[r²SCAN] strontium nitride fluoride (Fd-3m), (210) slab, Sr-terminated, with Sr2N2F2 beneath: surface energy γ = 0.84 J/m2
[r2SCAN+rVV10 with HSE06 band edges] InAl2Sb3 (Cc), antimony monovacancy, 4a site (0.13, 0.09, 0.39), most favorable growth conditions for the defect: defect formation energy at the valence band maximum (q = -3) = 5.49 eV
[r2SCAN with HSE06 band edges] baddeleyite-type niobium oxynitride (P21/c), nitrogen monovacancy, at the chemical potentials of the host's decomposition phases (remark: further charges may be stable): formation energy ΔEf with the Fermi level at the center of the bandgap = -0.14 eV
[HSE06] CuRhSiS4 (Imma), (101) slab, Si-terminated, with Cu beneath, from the bulk band edges: electron affinity (EA) = 3.84 eV
[HSE06] RbHoSe2 (R-3m), (10-14) slab, Se-terminated, with RbHo beneath, from the bulk band edges (remark: 4f levels left out): IP = 4.99 eV
[DD-RSH-CAM] bismuth(III) oxide (P21/c), substitutional lead impurity at the bismuth site, 4e site (0.21, 0.59, 0.07) (remark: further charges may be stable): (+1/−1) level relative to the valence band maximum = 1.03 eV, (+1/−1) level's depth below the conduction band minimum = 2.87 eV
[r2SCAN+rVV10] Cd2Sn2SbAs3 (C2), neutral tin monovacancy, in the tin-rich limit (remark: ends as Sb on Sn's site beside a vacancy of Sb): formation enthalpy = 1.46 eV
[r²SCAN] ZnVO3 (P-1), (01-2) surface, ending in 2 O over ZnV, 2 O and VO2: surface relaxation Δz of the outer O atoms (relative to the slab center, outward positive) = 0.18 angstrom
[r²SCAN] strontium pyrovanadate (C2/m), (11-1) slab, terminated by 2 O, with V beneath: offset of occupied surface levels above the VB edge = 0.35 eV, isotropic surface stress f (tensile positive) = 1.4 N/m
[r²SCAN] zinc selenide, migration of the aluminum interstitial, triply positive (remark: In r2SCAN a form with the displaced host atom further from the guest, or the host further rearranged, lies up to 0.2 eV below the lowest compact form; this method missed its lab check): energy barrier for migration in three dimensions = 1.51 eV
[HSE06] Mg14CdZnO16 (Pmmm), (100) slab, Mg8O8-terminated, with Mg6CdZnO8 beneath, from the bulk band edges: IP = 4.76 eV
[r²SCAN] Ir3Si2 (P-3m1), (01-11) surface, ending in Si over 3 Ir: isotropic surface stress f (tensile positive) = 1.0 N/m
[r2SCAN with HSE06 band edges] PZT 50/50 (R3m), interstitial molybdenum, at the defect's most favorable μ limit (remark: further charges may be stable): defect formation energy at the valence band maximum (q = +6) = -7.31 eV, defect formation energy at the valence band maximum (q = +5) = -5.59 eV, defect formation energy at the valence band maximum (q = +4) = -3.86 eV, defect formation energy at the valence band maximum (q = +1) = 3.23 eV, defect formation energy at the valence band maximum (q = 0) = 6.29 eV
[r²SCAN] ferroelectric orthorhombic hafnia, complex of a substitutional aluminum impurity at the hafnium site and a substitutional zirconium impurity at the hafnium site (remark: the host may rearrange around Al_Hf–Zr_Hf(+2)): (+2/+1) level relative to the valence band maximum = -0.22 eV
[r²SCAN] YTi2O5 (Pmmn), (111) slab, O-terminated, with O, O and TiO beneath, from the bulk band edges: electron affinity (EA) = 2.89 eV
[r²SCAN] Dy5S7 (C2/m), (101) slab, S-terminated, with S, S and Dy beneath: surface relaxation Δz of the outer S atoms (relative to the slab center, outward positive) = -0.26 angstrom
[r²SCAN] lithium zinc nitride (F-43m), (311) slab, terminated by a half layer of Li, with N beneath, from the bulk band edges: IP = 3.20 eV
[r2SCAN with HSE06 band edges] MgTeO4 (P2/c), F on O's site, site 4g at 0.24 0.12 0.59: number of unpaired electrons in the +1 charge state = 0.00, number of unpaired electrons in the 0 charge state = 1, number of unpaired electrons in the -1 charge state = 0.00
[r2SCAN+rVV10 with HSE06 band edges] P2S7 (P21/c), substitutional bromine impurity at the sulfur site, 4e site (0.45, 0.1, 0.62): (+1/0) level relative to the valence band maximum = 1.56 eV, (+1/0) level's depth below the conduction band minimum = 1.40 eV, (0/−1) level relative to the valence band maximum = 1.80 eV, (0/−1) level's depth below the conduction band minimum = 1.16 eV
[HSE06] magnesium silicon phosphide (Pna21), substitutional aluminum impurity at the silicon site (remark: further charges may be stable): (+1/−1) level relative to the valence band maximum = 0.10 eV, (+1/−1) level's depth below the conduction band minimum = 2.44 eV
[HSE06] rutile TiO2 (P42/mnm), Mg on Ti's site (remark: sensitive to the host's soft mode; shallow levels aren't counted): highest thermodynamically stable charge state = 0 e, lowest stable charge state = -2 e
[r²SCAN] silicon carbide (P63mc), migration of the tungsten interstitial, 4H, net charge 0: E_mig within the (0 0 1) plane = 2.94 eV, upper bound to the energy barrier for migration in three dimensions = 3.77 eV
[r²SCAN] Ba3Y2O6 (I4/mmm), (103) slab, Ba-terminated, with 2 O beneath, from the bulk band edges: IP = 3.16 eV
[r²SCAN] β-diniobium carbide (P-31m), (10-10) slab, Nb2C-terminated, with Nb2C beneath: average surface energy = 3.10 J/m2, directionally averaged mean tensile surface stress f = 0.5 N/m